Computed values

compound, system, functional, smallest W-Mo spacing around the W solute [angstrom], Bader charge of the W solute [e], Voronoi volume of the W solute [Å³]
tungsten at the Σ5 (001) twist grain boundary in body-centered cubic molybdenum, "energetically preferred site, 0.99 nm² of boundary area per solute atom", DFT (r2SCAN), 2.69, -0.16, 15.8